{"compound": "Cl4 F1 Ta1", "space_group": "I-4", "method": "r²SCAN+SOC", "valence-band spin splitting [meV]": 19, "conduction-band spin splitting [meV]": 0.00}
{"compound": "Ag1 Cl6 V1", "space_group": "R-3", "method": "r²SCAN+SOC", "valence-band spin splitting [meV]": 0.00, "coefficient α of the SOC-induced valence-band spin splitting [eV Å]": 0.00, "conduction-band spin splitting [meV]": 0.00, "CB spin-splitting coefficient α [eV Å]": 0.00}
{"compound": "C18H20N4O8", "space_group": "P-1", "method": "r²SCAN+SOC", "valence-band spin splitting [meV]": 0.00, "coefficient α of the SOC-induced valence-band spin splitting [eV Å]": 0.00, "conduction-band spin splitting [meV]": 0.00, "CB spin-splitting coefficient α [eV Å]": 0.00}
{"compound": "Ba1 Bi2 Na2 Rb2", "space_group": "R-3m", "method": "r²SCAN+SOC", "valence-band spin splitting [meV]": 0.00, "coefficient α of the SOC-induced valence-band spin splitting [eV Å]": 0.00, "conduction-band spin splitting [meV]": 0.00, "CB spin-splitting coefficient α [eV Å]": 0.00}
{"compound": "Ba5 Sb4", "space_group": "Cmce", "method": "r²SCAN+SOC", "valence-band spin splitting [meV]": 0.00, "coefficient α of the SOC-induced valence-band spin splitting [eV Å]": 0.00, "conduction-band spin splitting [meV]": 0.00, "CB spin-splitting coefficient α [eV Å]": 0.00}
{"compound": "B9 Ba3 O18 Sc1", "space_group": "P63/m", "method": "r²SCAN+SOC", "valence-band spin splitting [meV]": 0.00, "coefficient α of the SOC-induced valence-band spin splitting [eV Å]": 0.00, "conduction-band spin splitting [meV]": 0.00, "CB spin-splitting coefficient α [eV Å]": 0.00}
{"compound": "wurtzite-stannite Cu2ZnGeS4", "space_group": "Pmn21", "method": "r²SCAN+SOC", "valence-band spin splitting [meV]": 1, "conduction-band spin splitting [meV]": 0.00, "CB spin-splitting coefficient α [eV Å]": 0.05}
{"compound": "B2 Na3 O6 Y1", "space_group": "P21/c", "method": "r²SCAN+SOC", "valence-band spin splitting [meV]": 0.00, "coefficient α of the SOC-induced valence-band spin splitting [eV Å]": 0.00, "conduction-band spin splitting [meV]": 0.00, "CB spin-splitting coefficient α [eV Å]": 0.00}
{"compound": "Mg1 O5 Ti2", "space_group": "Cmc21", "method": "r²SCAN+SOC", "valence-band spin splitting [meV]": 0.00, "conduction-band spin splitting [meV]": 0.00}
{"compound": "C9H16O3", "space_group": "P21", "method": "r²SCAN+SOC", "valence-band spin splitting [meV]": 3, "conduction-band spin splitting [meV]": 0.00}
{"compound": "orthorhombic PdS2", "method": "r²SCAN+SOC", "valence-band spin splitting [meV]": 0.00, "coefficient α of the SOC-induced valence-band spin splitting [eV Å]": 0.00, "conduction-band spin splitting [meV]": 0.00, "CB spin-splitting coefficient α [eV Å]": 0.00}
{"compound": "Ce1 P2 Se6", "space_group": "P42/m", "method": "r²SCAN+SOC", "valence-band spin splitting [meV]": 0.00, "coefficient α of the SOC-induced valence-band spin splitting [eV Å]": 0.00, "conduction-band spin splitting [meV]": 0.00, "CB spin-splitting coefficient α [eV Å]": 0.00}
{"compound": "Ba4As2O", "space_group": "P21/m", "method": "r²SCAN+SOC", "valence-band spin splitting [meV]": 0.00, "coefficient α of the SOC-induced valence-band spin splitting [eV Å]": 0.00, "conduction-band spin splitting [meV]": 0.00, "CB spin-splitting coefficient α [eV Å]": 0.00}
{"compound": "Ga1 O1 S1 Tl1", "space_group": "Pca21", "method": "r²SCAN+SOC", "valence-band spin splitting [meV]": 0.00, "conduction-band spin splitting [meV]": 48}
{"compound": "SnSi2Te6", "space_group": "C2/c", "method": "r²SCAN+SOC", "valence-band spin splitting [meV]": 0.00, "coefficient α of the SOC-induced valence-band spin splitting [eV Å]": 0.00, "conduction-band spin splitting [meV]": 0.00, "CB spin-splitting coefficient α [eV Å]": 0.00}
{"compound": "GaPaMoO6", "space_group": "P42nm", "method": "r²SCAN+SOC", "valence-band spin splitting [meV]": 16, "coefficient α of the SOC-induced valence-band spin splitting [eV Å]": 0.15, "conduction-band spin splitting [meV]": 0.00}
{"compound": "Al1 La1 O3", "space_group": "P-1", "method": "r²SCAN+SOC", "valence-band spin splitting [meV]": 0.00, "coefficient α of the SOC-induced valence-band spin splitting [eV Å]": 0.00, "conduction-band spin splitting [meV]": 0.00, "CB spin-splitting coefficient α [eV Å]": 0.00}
{"compound": "S1 Se1 Sn3 Te1", "space_group": "P21/m", "method": "r²SCAN+SOC", "valence-band spin splitting [meV]": 0.00, "coefficient α of the SOC-induced valence-band spin splitting [eV Å]": 0.00, "conduction-band spin splitting [meV]": 0.00, "CB spin-splitting coefficient α [eV Å]": 0.00}
{"compound": "IrPTe", "space_group": "Pbca", "method": "r²SCAN+SOC", "valence-band spin splitting [meV]": 0.00, "coefficient α of the SOC-induced valence-band spin splitting [eV Å]": 0.00, "conduction-band spin splitting [meV]": 0.00, "CB spin-splitting coefficient α [eV Å]": 0.00}
{"compound": "Cs2PbMgBr6", "space_group": "Fm-3m", "method": "r²SCAN+SOC", "valence-band spin splitting [meV]": 0.00, "coefficient α of the SOC-induced valence-band spin splitting [eV Å]": 0.00, "conduction-band spin splitting [meV]": 0.00, "CB spin-splitting coefficient α [eV Å]": 0.00}
{"compound": "Ca2 Ge1 N4 Si1", "space_group": "I-4", "method": "r²SCAN+SOC", "valence-band spin splitting [meV]": 0.00, "conduction-band spin splitting [meV]": 0.00}
{"compound": "F4 In1 K3", "space_group": "Pmn21", "method": "r²SCAN+SOC", "valence-band spin splitting [meV]": 0.00, "conduction-band spin splitting [meV]": 9, "CB spin-splitting coefficient α [eV Å]": 0.17}
{"compound": "RbAlP2O7", "space_group": "P-1", "method": "r²SCAN+SOC", "valence-band spin splitting [meV]": 0.00, "coefficient α of the SOC-induced valence-band spin splitting [eV Å]": 0.00, "conduction-band spin splitting [meV]": 0.00, "CB spin-splitting coefficient α [eV Å]": 0.00}
{"compound": "Fr2 O3 Sn1", "space_group": "Cmcm", "method": "r²SCAN+SOC", "valence-band spin splitting [meV]": 0.00, "coefficient α of the SOC-induced valence-band spin splitting [eV Å]": 0.00, "conduction-band spin splitting [meV]": 0.00, "CB spin-splitting coefficient α [eV Å]": 0.00}
{"compound": "Br1 In1 Pb1 S2", "space_group": "P21/m", "method": "r²SCAN+SOC", "valence-band spin splitting [meV]": 0.00, "coefficient α of the SOC-induced valence-band spin splitting [eV Å]": 0.00, "conduction-band spin splitting [meV]": 0.00, "CB spin-splitting coefficient α [eV Å]": 0.00}
{"compound": "Cs2 Cu1 Nb1 S4", "space_group": "Fddd", "method": "r²SCAN+SOC", "valence-band spin splitting [meV]": 0.00, "coefficient α of the SOC-induced valence-band spin splitting [eV Å]": 0.00, "conduction-band spin splitting [meV]": 0.00, "CB spin-splitting coefficient α [eV Å]": 0.00}
{"compound": "La1 S6 Tl3 Y2", "space_group": "C2/m", "method": "r²SCAN+SOC", "valence-band spin splitting [meV]": 0.00, "coefficient α of the SOC-induced valence-band spin splitting [eV Å]": 0.00, "conduction-band spin splitting [meV]": 0.00, "CB spin-splitting coefficient α [eV Å]": 0.00}
{"compound": "Al2 S3 Se1 Zn1", "space_group": "P1", "method": "r²SCAN+SOC", "valence-band spin splitting [meV]": 0.00, "conduction-band spin splitting [meV]": 0.00}
{"compound": "Cl6 K1 Na1 Te1", "space_group": "P312", "method": "r²SCAN+SOC", "valence-band spin splitting [meV]": 0.00, "conduction-band spin splitting [meV]": 180}
{"compound": "KLi2Sb3S6", "space_group": "C2/m", "method": "r²SCAN+SOC", "valence-band spin splitting [meV]": 0.00, "coefficient α of the SOC-induced valence-band spin splitting [eV Å]": 0.00, "conduction-band spin splitting [meV]": 0.00, "CB spin-splitting coefficient α [eV Å]": 0.00}
{"compound": "NaH2PO2", "space_group": "C2/m", "method": "r²SCAN+SOC", "valence-band spin splitting [meV]": 0.00, "coefficient α of the SOC-induced valence-band spin splitting [eV Å]": 0.00, "conduction-band spin splitting [meV]": 0.00, "CB spin-splitting coefficient α [eV Å]": 0.00}
{"compound": "Au1 I3 Rb1", "space_group": "C2/m", "method": "r²SCAN+SOC", "valence-band spin splitting [meV]": 0.00, "coefficient α of the SOC-induced valence-band spin splitting [eV Å]": 0.00, "conduction-band spin splitting [meV]": 0.00, "CB spin-splitting coefficient α [eV Å]": 0.00}